DFT results

HSE06 gives zinc on the copper site (Zn_Cu) in CuZn₃InS₅ (P1) (1a position with (x, y, z) = (0.5, 0.87, 0.4)) (remark: further charges may be stable) a transition level above valence band (+1/0) of 2.14 eV and a transition level below conduction band (+1/0) of 0.03 eV.

HSE06 predicts that fluorine on the sulfur site (F_S) in PbFCl-type NdSF (remark: further charges may be stable; 4f levels left out) has a transition level above valence band (+1/0) of 2.13 eV and a transition level below conduction band (+1/0) of 0.02 eV.

r²SCAN with HSE06 band edges predicts that a carbon substitutional on oxygen (C_O) in La₅O₂NS₄ (C2/m) (site multiplicity 4, Wyckoff letter i, coordinates 0.5, 0, 0.09) (remark: further charges may be stable) has a transition level above valence band (+3/+2) of 0.48 eV, a transition level below conduction band (+3/+2) of 1.79 eV, a transition level above valence band (+2/0) of 1.04 eV, a transition level below conduction band (+2/0) of 1.23 eV, a transition level above valence band (0/-1) of 1.07 eV and a transition level below conduction band (0/-1) of 1.21 eV.

r²SCAN with HSE06 band edges gives N on Sn's site in antifluorite Mg2Sn (Fm-3m) a transition level above valence band (+1/0) of 0.06 eV and a transition level below conduction band (+1/0) of 0.14 eV.

HSE06 predicts that Sb on Te's site in Rb2Te3 (Pnma) (site 4c at 0.38 0.25 0.17) has a transition level above valence band (0/-1) of 0.96 eV and a transition level below conduction band (0/-1) of 0.43 eV.

r²SCAN with HSE06 band edges predicts that an oxygen self-interstitial (Oᵢ) in Bi₂MgO₆ (magnesium bismuthate) (P4₂/mnm) has a transition level above valence band (+2/+1) of 0.81 eV, a transition level below conduction band (+2/+1) of 0.23 eV, a transition level above valence band (+1/0) of 1.03 eV and a transition level below conduction band (+1/0) of 0.00 eV.

HSE06 gives selenium on the zinc site (Se_Zn) in Zn₃TeSe₂ (Cc) (4a position with (x, y, z) = (0.03, 0.41, 0.02)) a transition level above valence band (-1/-2) of 1.61 eV and a transition level below conduction band (-1/-2) of 0.66 eV.

r²SCAN with HSE06 band edges gives a carbon substitutional on oxygen (C_O) in La₆WO₁₂ (R3̄) (Wyckoff site 18f, x = 0.04, y = 0.86, z = 0.89) a transition level above valence band (+4/+3) of 0.92 eV, a transition level below conduction band (+4/+3) of 3.65 eV, a transition level above valence band (+3/+2) of 1.43 eV, a transition level below conduction band (+3/+2) of 3.14 eV, a transition level above valence band (+2/+1) of 2.46 eV and a transition level below conduction band (+2/+1) of 2.10 eV.